{"formula": "boron nitride (BN)", "sg": "F-43m, cubic", "case": "point defect Co_B, charge 0, spin 1, about Cs symmetry, nucleus: B with 4 N at 1.51 to 1.57 Å, 2.63 Å from the atom with the most spin", "xc": "PBEsol on HSE06 geometries", "¹¹B isotropic HFCC [MHz]": 0.73, "¹¹B anisotropic hyperfine constant b (A∥ = a + 2b) [MHz]": 1.03, "C_Q(¹¹B) [MHz]": 0.23, "Voronoi atomic spin population ρ [electrons]": 0.010}